Crystal & Space group & System & Theory & Ionization potential (IP) [eV] \\
\hline
Rb2Co2NiS4 & Fmmm & (110) surface, 7.3 Å film & HSE12s & 4.3 \\
MgCdO2 & Pmmn & (010) surface, 9.0 Å film & DFT-r2SCAN & 5.2 \\
MgBiS₂Br & - & (100) slab, roughly 13 angstroms thick, using the ordered phase's crystallographic axes, outermost bismuth atoms replaced by lanthanum & DFT-PBEsol & 3.8 \\
AlVO4 & C2/m & (001) surface, 12.1 Å film & BEEF-vdW & 7.3 \\
Li₂CaBr₄ & C2/m, #12 & (110) surface plane, film thickness 4.0 Å & DFT-HSE06 & 7.7 \\
CaZnAs & C2/m, #12 & (110) surface plane, film thickness 11.6 Å & DFT-r2SCAN & 3.2 \\
Li₃SbNi₂O₆ & C2/m, #12 & (010) surface plane, film thickness 4.5 Å & r²SCAN+rVV10 & 5.2 \\
CuAsSe₂ & - & (100) slab, approximately 8 Å thick, indexed in the unit cell of the ordered structure & DFT (LDA) & 5.1 \\
MgY₂F₈ & C2/m, #12 & (001) surface plane, film thickness 4.3 Å & DFT-HSE06 & 10.9 \\
HgZn₄S₂Te₃ & R3m, #160 & (112̄0) surface plane, film thickness 6.2 Å & r²SCAN+rVV10 & 5.6 \\
InGaS2 & P21/m & (010) surface, 7.3 Å film & DFT-PBEsol & 5.2 \\
InGa4NAs4 & R3m & (11-20) surface, 7.8 Å film & DFT-PBEsol & 5.1 \\